Simulation summary

When Ba2BiTaO6 (space group C2/m) is calculated with HSE06, the d_min(Ta–first shell) is 1.994 Å and the longest center-to-vertex distance in the Ta coordination polyhedron is 1.994 Å.
We ran r2SCAN on MoTa2Nb4 (space group C2/m) and found that its d_min(Ta–first shell) is 2.761 Å and its longest center-to-vertex distance in the Ta coordination polyhedron is 3.356 Å.
We ran HSE06 on M-type LuTaO₄ (space group C2/c) and found that its d_min(Ta–first shell) is 1.861 Å and its longest center-to-vertex distance in the Ta coordination polyhedron is 1.944 Å.
When RbTaP₂O₈ (space group C2/m) is calculated with HSE06, the d_min(Ta–first shell) is 1.935 Å and the longest center-to-vertex distance in the Ta coordination polyhedron is 1.964 Å.
When ordered Ta₀.₅Nb₀.₅Pd₃ (space group P2₁/m) is calculated with r2SCAN, the d_min(Ta–first shell) is 2.743 Å and the longest center-to-vertex distance in the Ta coordination polyhedron is 2.830 Å.
When the Ta-Cr-Fe-Ru compound Ta₂CrFeRu₂ (space group C2/m) is calculated with r2SCAN (remark: doubtful), the d_min(Ta–first shell) is 2.834 Å and the longest center-to-vertex distance in the Ta coordination polyhedron is 3.084 Å.
We ran r2SCAN+D3(BJ) on 1T'-TaTe₂ and found that its d_min(Ta–first shell) is 2.664 Å and its longest center-to-vertex distance in the Ta coordination polyhedron is 2.909 Å.
When the Hf-Ta-W compound HfTa₂W₈ (space group C2/m) is calculated with r2SCAN, the d_min(Ta–first shell) is 2.739 Å and the longest center-to-vertex distance in the Ta coordination polyhedron is 3.258 Å.